| compound | symmetry | case | theory | result |
|---|---|---|---|---|
| HfN | P63mc | - | DFT (PBEsol) | DOS(EF) 0.709 states/eV per atom; ΔE (vs. P63/mmc phase) 510.6 meV atom⁻¹ |
| C2NbTa | P-6m2 | under biaxial strain of +0.75% in the (10-10) plane | r2SCAN meta-GGA | DOS(EF) 0.776 states/eV per atom; average band velocity magnitude at EF 3.792 10⁵ m/s |
| TaTi | Cmmm | under biaxial strain of -1% in the (010) plane | DFT (PBE) | DOS(EF) 1.836 states/eV per atom; average band velocity magnitude at EF 3.419 10⁵ m/s; E(ε) − E(0) 2.303 meV atom⁻¹; ⟨σ∥⟩ (tension positive) -1.991 GPa |
| nickel disilicide | I4/mmm | - | DFT (PBE) | DOS(EF) 0.565 states/eV per atom; average band velocity magnitude at EF 6.286 10⁵ m/s; energy difference ΔE with respect to the fluorite structure 369.7 meV atom⁻¹ |
| yttrium hexaboride | Pm-3m | - | DFT (PBE) | DOS(EF) 0.123 states/eV per atom |
| H4TiZr | C2/m | - | DFT (PBEsol) | DOS(EF) 0.310 states/eV per atom |
| Re2S3Se | P3m1 | - | rVV10 | DOS(EF) 0.970 states/eV per atom |
| Cu3Au-type Pt3Sn | - | - | r2SCAN meta-GGA | DOS(EF) 0.298 states/eV per atom; average band velocity magnitude at EF 3.141 10⁵ m/s |
| WC-type niobium nitride | - | - | PW91 | DOS(EF) 0.111 states/eV per atom |
| BiNbSe4 | Cmmm | - | DFT (PBEsol) | DOS(EF) 0.267 states/eV per atom |
| AsGaSe2Te | R3m | - | PBE+D3(BJ) | DOS(EF) 0.074 states/eV per atom |
| InGaAsN | I212121 | - | DFT (PBEsol) | DOS(EF) 0.011 states/eV per atom |
| CuLaO2 | P3m1 | - | RPBE | DOS(EF) 0.136 states/eV per atom |
| Sn3C | R3m | - | optB86b-vdW | DOS(EF) 0.411 states/eV per atom; average band velocity magnitude at EF 9.224 10⁵ m/s |
| CoMnNi6 | P4/mmm | under biaxial strain of +1.6% in the (001) plane | AM05 | DOS(EF) 1.188 states/eV per atom; degree of spin polarisation around EF -62.87 %; highest spin moment of any atom 3.106 Bohr magnetons |
| Cu2Ru | Fm-3m | - | DFT (PBEsol) | DOS(EF) 0.546 states/eV per atom; degree of spin polarisation around EF -42.74 %; highest spin moment of any atom 1.274 Bohr magnetons |